Calculated properties

1. chalcopyrite zinc germanium phosphide [No. 122], Rh incorporated on the Zn sublattice (RhZn), 25% Rh: SOGGA calculated highest occupied to lowest unoccupied eigenvalue gap 0.000 eV